Simulation summary

gold silver germanide Au2AgGe [P4/mmm, No. 123] | r2SCAN | resistivity times mean free path along worst axis: 12.8 ×10⁻¹⁶ Ω m²
Ti2Co12P7 [P-6] | r2SCAN | resistivity times mean free path along worst axis: 97.1 ×10⁻¹⁶ Ω m² | spin polarisation of current: 36 %